DFT results

| Crystal | Case | Theory | O-C distance in the transition state (breaking bond) [Å] | Magnitude of the transition state's imaginary frequency (rigid slab) [cm-1] | Net Bader charge on the adsorbate in the transition state [e] | Zero-point correction to the forward barrier [eV] |
|---|---|---|---|---|---|---|
| the reaction HCOOH* → CHOH* + O* on Mo(110) precovered with 5.3 I per nm² | 1.12 nm² cell | rev-vdW-DF2 | 1.73 | 213 | -0.98 | -0.03 |